{"compound": "amorphous As46Se19Te19S16", "method": "r²SCAN with HSE06's shift", "remark": "a learned potential made the glass; this method failed a lab check: Tauc gap, between like materials", "computed Tauc-plot optical bandgap [eV]": 1.294}
{"compound": "melt-quenched amorphous Si–Ge–B–O (23.9 at.% Si, 5.5 at.% Ge, 4.8 at.% B and 65.9 at.% O)", "method": "r²SCAN with HSE06's shift", "remark": "a learned potential made the glass", "computed Tauc-plot optical bandgap [eV]": 6.437, "n at 633 nm": 1.498}
{"compound": "melt-quenched amorphous Si–Al–B–O–N (29.5 at.% Si, 7.2 at.% Al, 3.2 at.% B, 31.3 at.% O and 28.9 at.% N)", "method": "r²SCAN with HSE06's shift", "remark": "a learned potential made the glass", "computed Tauc-plot optical bandgap [eV]": 5.326, "n at 633 nm": 1.764}
{"compound": "melt-quenched amorphous Nb–La–O (17.5 at.% Nb, 15.5 at.% La and 67 at.% O)", "method": "r²SCAN with HSE06's shift", "remark": "a learned potential made the glass", "computed Tauc-plot optical bandgap [eV]": 4.703, "n at 633 nm": 2.086}
{"compound": "melt-quenched amorphous Si–Zr–O (29.7 at.% Si, 3.7 at.% Zr and 66.7 at.% O)", "method": "r²SCAN with HSE06's shift", "remark": "a learned potential made the glass", "computed Tauc-plot optical bandgap [eV]": 6.347, "n at 633 nm": 1.531}
{"compound": "melt-quenched amorphous SbTe (atomic ratio Sb:Te = 57:43)", "method": "r²SCAN with HSE06's shift", "remark": "a learned potential made the glass; this method failed a lab check: Tauc gap, between like materials", "computed Tauc-plot optical bandgap [eV]": 0.371}
{"compound": "melt-quenched amorphous Al–Si–Mg–O (22.7 at.% Al, 9.1 at.% Si, 8 at.% Mg and 60.2 at.% O)", "method": "r²SCAN with HSE06's shift", "remark": "a learned potential made the glass", "computed Tauc-plot optical bandgap [eV]": 5.653, "n at 633 nm": 1.610}
{"compound": "melt-quenched amorphous Al–Ca–O (24.9 at.% Al, 18.8 at.% Ca and 56.2 at.% O)", "method": "r²SCAN with HSE06's shift", "remark": "a learned potential made the glass", "computed Tauc-plot optical bandgap [eV]": 5.410, "n at 633 nm": 1.700}
{"compound": "melt-quenched amorphous Hf–Si–Zr–O (21 at.% Hf, 10 at.% Si, 2.3 at.% Zr and 66.7 at.% O)", "method": "r²SCAN with HSE06's shift", "remark": "a learned potential made the glass", "computed Tauc-plot optical bandgap [eV]": 5.548, "n at 633 nm": 1.925}
{"compound": "amorphous Ge5Se78S17", "method": "r²SCAN with HSE06's shift", "remark": "a learned potential made the glass; this method failed a lab check: Tauc gap, between like materials", "computed Tauc-plot optical bandgap [eV]": 1.726}
{"compound": "melt-quenched amorphous Ti–Hf–O (19.3 at.% Ti, 14 at.% Hf and 66.7 at.% O)", "method": "r²SCAN with HSE06's shift", "remark": "a learned potential made the glass", "computed Tauc-plot optical bandgap [eV]": 4.128, "n at 633 nm": 2.308}
{"compound": "amorphous Al51Si36B13 oxide", "method": "r²SCAN with HSE06's shift", "remark": "a learned potential made the glass", "computed Tauc-plot optical bandgap [eV]": 6.247, "n at 633 nm": 1.559}